First-principles data

Within DFT (PBEsol), Ru6Rh4CuNi (P3m1) is found to have a volume of 13.1 Å³ per atom. C4H9P7 (P21/m) was studied in rVV10, where its density equals 1.531 g/cm³, its mean distance to the nearest neighbour equals 1.461 Å, its lattice constant a equals 7.483 Å, its lattice constant b equals 7.217 Å, its lattice constant c equals 11.00 Å and its β of the conventional cell equals 90.32 °.